First-principles data

Q: What does r²SCAN give for Cr3S4 [P6_3/m]?
A: The chromium electric field gradient (V_zz) is -2.09 ×10²¹ V/m², the EFG asymmetry (Cr) is 0.08, the magnitude of C_Q(Cr) is 7.58 MHz and the maximum chromium nuclear quadrupole resonance (NQR) frequency is 3.80 MHz.